Computed values

We ran PBE on La7RuPdTe2 (space group Cm) (remark: doubtful: the average over energy may be far from the value at the Fermi level itself, and can even change the other way) and found that its DOS near E_F (about ±0.4 eV) is 0.937 states/eV per atom.

When As substituting for C (next to 1 Si and 3 Ta) in TaSiC2 (space group P3m1) (1 in 16) is calculated with optB88-vdW, the DOS near E_F (about ±0.4 eV) is 0.279 states/eV per atom.

We ran PBE on As substituting for S (next to 3 Nb) in NbMoS4 (space group P-6m2) (1 in 16) and found that its DOS near E_F (about ±0.4 eV) is 0.405 states/eV per atom.

We ran r2SCAN on a neutral native carbon interstitial (C_i) in α-Ta2C (space group P-3m1) (27-atom supercell at -1.5% (0001) epitaxial strain) and found that its DOS near E_F (about ±0.4 eV) is 0.244 states/eV per atom.

We ran PBE on silicon substituting for aluminum (SiAl) (next to 8 Al and 4 Mo) in NbMoAl6 (space group P4/mmm) (1 of 24 replaced) and found that its DOS near E_F (about ±0.4 eV) is 0.360 states/eV per atom.

We ran LDA on MgCu2-type ZrV2 and found that its DOS near E_F (about ±0.4 eV) is 1.863 states/eV per atom.

When zinc substituting for nickel (ZnNi) in PdNi (space group R-3m) (1 of 16 replaced) is calculated with PBEsol, the DOS near E_F (about ±0.4 eV) is 1.405 states/eV per atom, the spin polarisation in the vicinity of the Fermi level is -58.38 % and the largest atomic spin magnetic moment is 0.797 μB.

When a neutral missing tungsten atom (VW) in W2MoSi6 (space group Fmmm) (27-atom simulation cell) is calculated with r2SCAN+SOC, the DOS near E_F (about ±0.4 eV) is 0.144 states/eV per atom.

When P substituting for N in rock-salt ZrN (space group Fm-3m) (12.5% P) is calculated with vdW-DF2 (remark: doubtful: the k-mesh, or the interpolation on it, may be too coarse), the DOS near E_F (about ±0.4 eV) is 0.328 states/eV per atom.

When WMoTe4 (space group P21/m) is calculated with LDA, the DOS near E_F (about ±0.4 eV) is 0.340 states/eV per atom.

When ReCoB (space group Pnma) is calculated with PBEsol, the DOS near E_F (about ±0.4 eV) is 0.677 states/eV per atom.

We ran PBEsol on ZrLi (space group P4/nmm) and found that its DOS near E_F (about ±0.4 eV) is 0.814 states/eV per atom.